DFT results

DFT (r2SCAN) predicts that CaSrTi2O6 (Pmm2, #25) (-1.5% isotropic strain within the (001) plane) (remark: doubtful) has a reciprocal of the direction-averaged inverse hole effective mass of 1.282 m_0.

r²SCAN+D3(BJ) predicts that γ-Si3N4 (Fd-3m, #227) (-1.5% isotropic strain within the (001) plane) (remark: doubtful) has a reciprocal of the direction-averaged inverse hole effective mass of 0.762 m_0.

DFT (r2SCAN) gives ScAgOS (I-4m2) a reciprocal of the direction-averaged inverse hole effective mass of 0.608 m_0.

DFT (PBEsol) predicts that Zn3STe2 (C222, #21) (-1.2% isotropic strain within the (001) plane) has a reciprocal of the direction-averaged inverse hole effective mass of 0.227 m_0, an energy difference ΔE with respect to the unstrained lattice of 1.982 meV per atom and an avg. in-plane stress (+ = tension) of -0.940 GPa.

GFN1-xTB (tight binding) predicts that HfTi3O8 (Cmmm, #65) (under biaxial strain of +3% in the (100) plane, other dimensions fixed) has a reciprocal of the direction-averaged inverse hole effective mass of 0.908 m_0, an energy difference ΔE with respect to the unstrained lattice of 17.26 meV per atom and an avg. in-plane stress (+ = tension) of 8.780 GPa.

DFT (PBE) gives SrPbZrHfO6 (Pm) (remark: doubtful) a reciprocal of the direction-averaged inverse hole effective mass of 1.753 m_0.

DFT-LDA gives LiBiO2 (P-6m2) a reciprocal of the direction-averaged inverse hole effective mass of 0.228 m_0.

SCAN predicts that Hf2IrAgSn2 (R3m, #160) has a reciprocal of the direction-averaged inverse hole effective mass of 0.460 m_0.